First-principles data

gaseous GaMe(OMe)2, name: dimethoxo(methyl)gallium by ωB97M-V//ωB97X-D3(BJ) => Ga 4p AO contribution to the excess-electron MO (optimized anion) 37 %, Ga 4s AO contribution to the excess-electron MO (optimized anion) 24 %, O 2p AO contribution to the excess-electron MO (optimized anion) 13 %, C 2p AO contribution to the excess-electron MO (optimized anion) 9 %, H 1s AO contribution to the excess-electron MO (optimized anion) 4 %, portion of the geometry-optimised anion's extra-electron orbital falling outside the shells occupied in the free atoms 10 %
gaseous GaH(OMe)2, name: hydridodimethoxogallium by ωB97M-V//ωB97X-D3(BJ) => Ga 4p AO contribution to the excess-electron MO (optimized anion) 46 %, Ga 4s AO contribution to the excess-electron MO (optimized anion) 22 %, O 2p AO contribution to the excess-electron MO (optimized anion) 14 %, H 1s AO contribution to the excess-electron MO (optimized anion) 9 %, portion of the geometry-optimised anion's extra-electron orbital falling outside the shells occupied in the free atoms 8 %, RMS radius of the excess-electron orbital in the relaxed anion 2.0 angstrom
gaseous Ga(CH2tBu)Cl2, name: dichloro(neopentyl)gallium by ωB97M-V//ωB97X-D3(BJ) => Ga 4p AO contribution to the excess-electron MO (optimized anion) 31 %, Ga 4s AO contribution to the excess-electron MO (optimized anion) 27 %, Cl 3p AO contribution to the excess-electron MO (optimized anion) 16 %, C 2p AO contribution to the excess-electron MO (optimized anion) 12 %, portion of the geometry-optimised anion's extra-electron orbital falling outside the shells occupied in the free atoms 9 %, RMS radius of the excess-electron orbital in the relaxed anion 2.1 angstrom
gaseous GaMe(nPr), name: methyl(propyl)gallium by ωB97M-V//ωB97X-D3(BJ) => Ga 4p AO contribution to the excess-electron MO (optimized anion) 36 %, Ga 4s AO contribution to the excess-electron MO (optimized anion) 28 %, C 2p AO contribution to the excess-electron MO (optimized anion) 18 %, H 1s AO contribution to the excess-electron MO (optimized anion) 6 %, C 2s AO contribution to the excess-electron MO (optimized anion) 4 %, portion of the geometry-optimised anion's extra-electron orbital falling outside the shells occupied in the free atoms 7 %